Simulation summary

Calculations on trigonal Zr9Si15Ge2C22 in P3, #143 (dopants close together) with r2SCAN meta-GGA (remark: doubtful) yield a net spin moment of the cell of 0.000 μB.